First-principles data

- Ba$_{2}$PTaO$_{6}$ in P4/mmm: MS2 (remark: doubtful: it includes the strain energy of another functional's geometry) heat of formation -2.6 eV/atom
- WMoGeSi$_{3}$ in Cm: revPBE (remark: doubtful: it includes the strain energy of another functional's geometry) heat of formation -0.3 eV/atom
- intermetallic TaNbCo$_{6}$ in P$\bar{6}$m2: PBEsol heat of formation -0.2 eV/atom
- Sc$_{2}$PCl$_{3}$ in P4/mmm: PBEsol heat of formation -1.7 eV/atom
- intermetallic ScTi$_{6}$Ta in P$\bar{6}$m2: PET-OMAD-S (machine-learned potential) heat of formation 0.1 eV/atom
- Bi$_{4}$Se$_{3}$Te$_{3}$ in Pm: PBE (remark: doubtful: it includes the strain energy of another functional's geometry) heat of formation -0.3 eV/atom
- Ca$_{3}$VSe$_{4}$ (calcium vanadium selenide) in Pm$\bar{3}$m: r2SCAN heat of formation -1.9 eV/atom
- NaFeCrF6 in P1: PBE+U heat of formation -2.9 eV/atom